Computed values

orthorhombic molybdenum digermanide
functional: PBE
N(E) within ~0.4 eV of E_F: 0.137 states/eV per atom

ScLuO2Br2 (P4mm, No. 99), two-dimensional structure, 1L nanosheet
functional: PBE+D3(BJ)
remark: doubtful
E_vac − E_VBM: 7.3 eV

ordered In0.125Ga0.375Al0.5P0.75As0.25 (Cm, No. 8)
functional: mBJ
calculated VBM–CBM gap: 2.0 eV

Ca3SiGe5 (R3, No. 146)
functional: PBE
crystal density: 4.031 g cm⁻³
average nearest-neighbour interatomic distance: 2.693 Å
lattice parameter a: 6.984 Å
unit cell dimension c: 14.96 Å
mean interatomic distance between germanium and its 3 nearest neighbouring atoms: 2.555 Å
mean interatomic distance between silicon and its 3 nearest neighbouring atoms: 2.490 Å

ordered TiGe0.25Si1.75 (C2, No. 5), substitutional Al impurity at the Si site (site 5 of 5), doped with 14.3% aluminum
functional: PBE
N(E) within ~0.4 eV of E_F: 0.448 states/eV per atom

ordered FeSe0.5Te0.5 (P4mm, No. 99), two-dimensional structure, 2-layer-thick film
functional: rev-vdW-DF2
net spin moment: 0.9 Bohr magnetons per atom

NiCuAl4 (P3m1), Ge substituting for Al (next to 3 Ni), 1 in 16
functional: PBEsol
substitution energy E_sub: 0.4 eV

AlInO3(11-20) surface (R3m, No. 160), 11.4 Å thick film
functional: MACE-MPA-0 (machine-learned potential)
specific surface energy: 1.1 J/m²

cubic BaSnO3 (Pm-3m), Cl substituting for O, 1 in 24
functional: SevenNet-0 (machine-learned potential)
remark: doubtful
substitution energy E_sub: 2.6 eV

Sn3GeO8 (C2/m)
functional: MACE-MPA-0 (machine-learned potential)
formation energy per atom: -1.8 eV per atom

CaFeCoAs2 (I-4m2), (100) surface, 5.8 Å film
functional: PW91
remark: doubtful
calculated VBM–CBM gap: 0.0 eV

wolframite InTaO4 (P2/c)
functional: PBEsol
shortest interatomic distance: 1.899 Å